First-principles data

compound	case	functional	remark	thermochemical threshold energy at 0 K [eV]
gas-phase dissociative ionization e⁻ + Ti(allyl)Cl3 → Ti(allyl)Cl2 + Cl⁺ + 2 e⁻	-	PBE0-D3(BJ)//ωB97X-D3(BJ)	not checked against measurements	16.41
gas-phase dissociative ionization e⁻ + InMe2(hfac) → InMe(hfac)⁺ + CH3 + 2 e⁻	hfac: hexafluoroacetylacetonato	B2GP-PLYP-D3(BJ)//ωB97X-D3(BJ)	not checked against measurements	9.43
gas-phase dissociative electron attachment e⁻ + InCl2(dmae) → InCl(dmae)⁻ + Cl	dmae: 2-dimethylaminoethoxo	ωB97M-V//ωB97X-D3(BJ)	not checked against measurements	1.68
gas-phase ion-pair formation e⁻ + pyrazine → C4H3N2⁺ (SMILES [c]1cnccn1) + H⁻ + e⁻	-	ωB97M-V//ωB97X-D3(BJ)	not checked against measurements	11.87
gas-phase ion-pair formation e⁻ + ZrCl3(SMe) → ZrCl2(SMe)⁺ + Cl⁻ + e⁻	-	ωB97M-V//ωB97X-D3(BJ)	not checked against measurements	8.63
the gas-phase dissociative ionization e⁻ + SnEtCl → SnEt⁺ + Cl + 2 e⁻	-	PBE0-D3(BJ)//ωB97X-D3(BJ)	not checked against measurements	10.68
gas-phase ion-pair formation e⁻ + LaCl2(NMe2) → LaCl(NMe2)⁺ + Cl⁻ + e⁻	-	ωB97M-V//ωB97X-D3(BJ)	not checked against measurements	6.93
gas-phase dissociative electron attachment e⁻ + LaCl2(NMe2) → LaCl2 + NMe2⁻	-	B2GP-PLYP-D3(BJ)//ωB97X-D3(BJ)	not checked against measurements	3.26
gas-phase dissociative electron attachment e⁻ + SeCl(OiPr) → SeCl⁻ + OiPr	-	ωB97M-V//ωB97X-D3(BJ)	not checked against measurements	-0.04
gas-phase electron-impact dissociative ionization e + CF3CH=CF2 → F⁺ + CF2CHCF2 + 2e	parent molecule: 1,1,3,3,3-pentafluoropropene	PBE0-D3(BJ)//ωB97X-D3(BJ)	-	22.22
H atom elimination from AlHCl upon gas-phase electron capture to leave the AlCl⁻ anion	-	r2SCAN-D4//ωB97X-D3(BJ)	not checked against measurements	1.42
gas-phase dissociative ionization e⁻ + Ni(CO)3(PMe3) → Ni(CO)3 + PMe3⁺ + 2 e⁻	-	PBE0-D3(BJ)//ωB97X-D3(BJ)	not checked against measurements	9.04
gas-phase dissociative electron attachment e⁻ + GaHMe2 → GaHMe⁻ + CH3	-	PBE0-D3(BJ)//ωB97X-D3(BJ)	not checked against measurements	2.18
the gas-phase dissociative ionization e⁻ + GaH2(OiPr) → GaH2⁺ + OiPr + 2 e⁻	-	CCSD(T)//ωB97X-D3(BJ)	not checked against measurements	11.23
gas-phase electron-impact dissociative ionization e + CFClBrI → CFClBr⁺ + I + 2e	-	B2GP-PLYP-D3(BJ)//ωB97X-D3(BJ)	this method's mean absolute error is over its lab check's limit	9.90
gas-phase dissociative electron attachment e⁻ + Ga(EtCp) → Ga⁻ + EtCp	-	PBE0-D3(BJ)//ωB97X-D3(BJ)	not checked against measurements; an atom's spin-orbit lowering may be too small	3.16
gas-phase ion-pair formation e⁻ + Ni(CO)2(NCMe) → Ni(CO)2⁻ + MeCN⁺ + e⁻	NCMe: acetonitrile	B2GP-PLYP-D3(BJ)//ωB97X-D3(BJ)	not checked against measurements; the double hybrid and the other functionals disagree; spin-contaminated	14.71
ionizing collision of an electron with a free SeF5 molecule producing SeF4 + F⁺ + 2e	-	ωB97M-V//ωB97X-D3(BJ)	not checked against measurements	18.65
the gas-phase dissociative electron attachment e⁻ + InMe2(NCO) → InMe2⁻ + NCO	-	ωB97M-V//ωB97X-D3(BJ)	not checked against measurements	2.95
gas-phase dissociative ionization e⁻ + BMe(OMe) → BMe⁺ + OCH3 + 2 e⁻	-	CCSD(T)//ωB97X-D3(BJ)	not checked against measurements	13.46
electron-induced fragmentation of a free Pt(CO) molecule into a singly charged platinum cation, neutral CO and 2 outgoing electrons	-	r2SCAN-D4//ωB97X-D3(BJ)	not checked against measurements; includes a large, rough spin-orbit shift	12.52
gas-phase dissociative electron attachment e⁻ + SiMe2Et → SiMeEt⁻ + CH3	-	B2GP-PLYP-D3(BJ)//ωB97X-D3(BJ)	not checked against measurements	2.21
gas-phase dissociative electron attachment e⁻ + PH2(OMe) → PH2 + OCH3⁻	-	PBE0-D3(BJ)//ωB97X-D3(BJ)	not checked against measurements	1.79
gas-phase dissociative ionization e⁻ + Te(SiMe3) → Te + SiMe3⁺ + 2 e⁻	-	r2SCAN-D4//ωB97X-D3(BJ)	not checked against measurements	9.14
gas-phase dissociative electron attachment e⁻ + SnMe3(NHMe) → SnMe2(NHMe) + CH3⁻	-	ωB97M-V//ωB97X-D3(BJ)	not checked against measurements	2.80
Cl atom elimination from ZrH2Cl upon gas-phase electron capture to leave the ZrH2⁻ anion	-	B2GP-PLYP-D3(BJ)//ωB97X-D3(BJ)	not checked against measurements; a structure keeps a stray imaginary mode; spin-contaminated	4.81
the gas-phase ion-pair formation e⁻ + GaH(NEtMe) → GaH⁻ + NEtMe⁺ (rearranged) + e⁻	-	CCSD(T)//ωB97X-D3(BJ)	not checked against measurements	6.77
the gas-phase dissociative ionization e⁻ + N2H → NH⁺ + N + 2 e⁻	parent molecule: diazenyl radical	PBE0-D3(BJ)//ωB97X-D3(BJ)	not checked against measurements; a ground state's spin is unsure; the neutral has a lower form	19.74
gas-phase dissociative ionization e⁻ + InMe3(NH3) → InMe2(NH3) + CH3⁺ + 2 e⁻	-	CCSD(T)//ωB97X-D3(BJ)	not checked against measurements	12.65
the gas-phase dissociative ionization e⁻ + AlH(nPr) → AlH⁺ + nPr + 2 e⁻	-	CCSD(T)//ωB97X-D3(BJ)	not checked against measurements	10.01
the gas-phase dissociative ionization e⁻ + RuCl3(OH) → RuCl2(OH)⁺ + Cl + 2 e⁻	-	ωB97M-V//ωB97X-D3(BJ)	not checked against measurements	11.76
gas-phase dissociative electron attachment e⁻ + SiCl2(NHtBu) → SiCl(NHtBu)⁻ + Cl	-	PBE0-D3(BJ)//ωB97X-D3(BJ)	not checked against measurements	2.56